We ran r²SCAN on N on O's site in amorphous InGaZnO4 of low density (5.53 g/cm³) (at an O site originally bonded to In at 2.13 Å, In at 2.16 Å, In at 2.22 Å, In at 2.34 Å) (remark: a learned potential made the glass; not checked against measurements, and a related check on crystals missed; a single hole may be bound too weakly; one site in one model) and found that its transition level below conduction band (+1/0) is 0.77 eV, its transition level below conduction band (0/-1) is 0.67 eV, its transition level above valence band (+1/0) is 0.48 eV and its transition level above valence band (0/-1) is 0.58 eV.